{"compound": "Sc₂InSn₃", "space_group": "I4₁/amd", "method": "the Boltzmann equation for a metal (on r2SCAN's electron-phonon coupling, with PBEsol's spin-orbit correction)", "mean free path of electrons at 300 K in r2SCAN, with any correction for spin-orbit coupling [nm]": 8.5, "phonon-limited resistivity at 300 K [μΩ cm]": 22.94, "resistivity at 300 K of a square wire 8 nm wide in r2SCAN, with any correction for spin-orbit coupling [μΩ cm]": 32.0, "Drude lifetime of the electrons at 300 K in r2SCAN, with any correction for spin-orbit coupling [fs]": 11.6, "ratio of the highest to the lowest resistivity by direction in r2SCAN, with any correction for spin-orbit coupling": 3.32, "phonon-limited resistivity at 300 K along the best direction in r2SCAN, with any correction for spin-orbit coupling [μΩ cm]": 17.60}
{"compound": "YCBr", "space_group": "C2/m", "method": "phonons alone in r2SCAN, at 300 K", "mean free path of electrons at 300 K in r2SCAN, with any correction for spin-orbit coupling [nm]": 4.3, "phonon-limited resistivity at 300 K in r2SCAN, with any correction for spin-orbit coupling [μΩ cm]": 66.21}
{"compound": "Nd₃ZnO", "space_group": "Cmcm", "method": "phonons alone in r2SCAN, at 300 K", "mean free path of electrons at 300 K in r2SCAN, with any correction for spin-orbit coupling [nm]": 2.6, "phonon-limited resistivity at 300 K in r2SCAN, with any correction for spin-orbit coupling [μΩ cm]": 91.34}
{"compound": "PdGe₂", "space_group": "Pnnm", "method": "phonons alone in r2SCAN, at 300 K", "mean free path of electrons at 300 K in r2SCAN, with any correction for spin-orbit coupling [nm]": 7.5, "phonon-limited resistivity at 300 K [μΩ cm]": 19.64}
{"compound": "Hf₄C₃N", "space_group": "R3̄m", "method": "the Boltzmann equation for a metal (on r2SCAN's electron-phonon coupling, with PBEsol's spin-orbit correction)", "mean free path of electrons at 300 K in r2SCAN, with any correction for spin-orbit coupling [nm]": 16.1, "phonon-limited resistivity at 300 K [μΩ cm]": 13.52, "resistivity at 300 K of a square wire 8 nm wide in r2SCAN, with any correction for spin-orbit coupling [μΩ cm]": 32.4, "Drude lifetime of the electrons at 300 K in r2SCAN, with any correction for spin-orbit coupling [fs]": 16.6, "ratio of the highest to the lowest resistivity by direction in r2SCAN, with any correction for spin-orbit coupling": 1.95, "phonon-limited resistivity at 300 K along the best direction in r2SCAN, with any correction for spin-orbit coupling [μΩ cm]": 11.33}
{"compound": "TaNb2C2", "space_group": "R-3m", "method": "the Boltzmann equation for a metal (on r2SCAN's electron-phonon coupling, with PBEsol's spin-orbit correction)", "mean free path of electrons at 300 K in r2SCAN, with any correction for spin-orbit coupling [nm]": 8.2, "phonon-limited resistivity at 300 K in r2SCAN, with any correction for spin-orbit coupling [μΩ cm]": 16.43, "resistivity at 300 K of a square wire 8 nm wide in r2SCAN, with any correction for spin-orbit coupling [μΩ cm]": 25.6, "Drude lifetime of the electrons at 300 K [fs]": 11.8, "ratio of the highest to the lowest resistivity by direction in r2SCAN, with any correction for spin-orbit coupling": 1.68, "phonon-limited resistivity at 300 K along the best direction in r2SCAN, with any correction for spin-orbit coupling [μΩ cm]": 12.00}
{"compound": "PdAl₄Si", "space_group": "R3̄m", "method": "phonons alone in r2SCAN, at 300 K", "mean free path of electrons at 300 K in r2SCAN, with any correction for spin-orbit coupling [nm]": 9.6, "phonon-limited resistivity at 300 K [μΩ cm]": 14.62}
{"compound": "Zr₄Ir", "space_group": "I4/m", "method": "the Boltzmann equation for a metal (on r2SCAN's electron-phonon coupling, with PBEsol's spin-orbit correction)", "mean free path of electrons at 300 K in r2SCAN, with any correction for spin-orbit coupling [nm]": 2.0, "phonon-limited resistivity at 300 K in r2SCAN, with any correction for spin-orbit coupling [μΩ cm]": 65.46, "resistivity at 300 K of a square wire 8 nm wide in r2SCAN, with any correction for spin-orbit coupling [μΩ cm]": 52.2, "Drude lifetime of the electrons at 300 K in r2SCAN, with any correction for spin-orbit coupling [fs]": 4.6, "ratio of the highest to the lowest resistivity by direction": 1.93, "phonon-limited resistivity at 300 K along the best direction [μΩ cm]": 44.47}
{"compound": "Pd₅P", "space_group": "C2/m", "method": "phonons alone in r2SCAN, at 300 K", "mean free path of electrons at 300 K in r2SCAN, with any correction for spin-orbit coupling [nm]": 7.3, "phonon-limited resistivity at 300 K [μΩ cm]": 19.35}
{"compound": "Zr5Ge3", "space_group": "P63/mcm", "method": "phonons alone in r2SCAN, at 300 K", "mean free path of electrons at 300 K in r2SCAN, with any correction for spin-orbit coupling [nm]": 6.3, "phonon-limited resistivity at 300 K in r2SCAN, with any correction for spin-orbit coupling [μΩ cm]": 44.06}
{"compound": "Hf2NbC3", "space_group": "P-3m1", "method": "the Boltzmann equation for a metal (on r2SCAN's electron-phonon coupling, with PBEsol's spin-orbit correction)", "mean free path of electrons at 300 K in r2SCAN, with any correction for spin-orbit coupling [nm]": 5.4, "phonon-limited resistivity at 300 K in r2SCAN, with any correction for spin-orbit coupling [μΩ cm]": 27.78, "resistivity at 300 K of a square wire 8 nm wide in r2SCAN, with any correction for spin-orbit coupling [μΩ cm]": 47.6, "Drude lifetime of the electrons at 300 K [fs]": 7.71, "ratio of the highest to the lowest resistivity by direction in r2SCAN, with any correction for spin-orbit coupling": 1.05, "phonon-limited resistivity at 300 K along the best direction in r2SCAN, with any correction for spin-orbit coupling [μΩ cm]": 26.93}
{"compound": "Y4HfN5", "space_group": "I4", "method": "the Boltzmann equation for a metal (on r2SCAN's electron-phonon coupling, with PBEsol's spin-orbit correction)", "mean free path of electrons at 300 K in r2SCAN, with any correction for spin-orbit coupling [nm]": 11.1, "phonon-limited resistivity at 300 K in r2SCAN, with any correction for spin-orbit coupling [μΩ cm]": 22.88, "resistivity at 300 K of a square wire 8 nm wide in r2SCAN, with any correction for spin-orbit coupling [μΩ cm]": 41.3, "Drude lifetime of the electrons at 300 K in r2SCAN, with any correction for spin-orbit coupling [fs]": 13.1, "ratio of the highest to the lowest resistivity by direction": 1.18, "phonon-limited resistivity at 300 K along the best direction [μΩ cm]": 20.57}
{"compound": "YHfZr₂N₄", "space_group": "R3m", "method": "the Boltzmann equation for a metal (on r2SCAN's electron-phonon coupling, with PBEsol's spin-orbit correction)", "mean free path of electrons at 300 K in r2SCAN, with any correction for spin-orbit coupling [nm]": 5.8, "phonon-limited resistivity at 300 K [μΩ cm]": 19.00, "resistivity at 300 K of a square wire 8 nm wide in r2SCAN, with any correction for spin-orbit coupling [μΩ cm]": 29.3, "Drude lifetime of the electrons at 300 K in r2SCAN, with any correction for spin-orbit coupling [fs]": 5.8, "ratio of the highest to the lowest resistivity by direction in r2SCAN, with any correction for spin-orbit coupling": 1.08, "phonon-limited resistivity at 300 K along the best direction in r2SCAN, with any correction for spin-orbit coupling [μΩ cm]": 18.51}
{"compound": "Ba₅ScO₆", "space_group": "C2/m", "method": "phonons alone in r2SCAN, at 300 K", "mean free path of electrons at 300 K in r2SCAN, with any correction for spin-orbit coupling [nm]": 6.7, "phonon-limited resistivity at 300 K in r2SCAN, with any correction for spin-orbit coupling [μΩ cm]": 66.22}
{"compound": "Ba4O3", "space_group": "R-3m", "method": "phonons alone in r2SCAN, at 300 K", "mean free path of electrons at 300 K in r2SCAN, with any correction for spin-orbit coupling [nm]": 4.3, "phonon-limited resistivity at 300 K in r2SCAN, with any correction for spin-orbit coupling [μΩ cm]": 82.96}
{"compound": "Zr₈N₅", "space_group": "P4̄m2", "method": "phonons alone in r2SCAN, at 300 K", "mean free path of electrons at 300 K in r2SCAN, with any correction for spin-orbit coupling [nm]": 4.4, "phonon-limited resistivity at 300 K [μΩ cm]": 55.62}